Computed values

rutile titanium(IV) oxide, Zr on the Ti site by HSE06 (remark: this charge state isn't settled) => Zr displacement from the ideal lattice site, charge state +2 0.11 Å